First-principles data

At the DFT-LDA level, C15 ZrW2 ((001) in-plane biaxial strain of -2.4%) shows a N(E) within ~0.2 eV of E_F of 0.481 states/eV per atom.
According to DFT-LDA, Cr2S3 (space group No. 148) (+0.8% uniaxial deformation along [0001]) has a lattice constant a of 5.661 angstrom, a unit-cell parameter c of 16.09 angstrom, a crystallographic density D_x of 4.468 g cm⁻³, an average nearest-neighbour interatomic distance of 2.306 angstrom, a smallest first-neighbour distance of chromium of 2.303 angstrom and a longest Cr bond length in the first coordination shell of 2.340 angstrom. Experiment gives unstrained Cr2S3 (rhombohedral, R-3) a = 5.939, c = 16.65 Å and a density of 3.77 g/cm³.
According to DFT-LDA, a two-dimensional crystal of CoCl2 (ε_biax = +1.2% in plane) has a maximum local spin moment of 2.408 μB, an E_strained − E_unstrained of 1.918 meV atom⁻¹ and an avg. in-plane σ_2D (tension > 0) of 0.781 N/m.
According to Stillinger-Weber (force field), CdZnSeTe (space group No. 6) ((001) in-plane biaxial strain of +2%) has an atomic volume of 28.6 Å³/atom.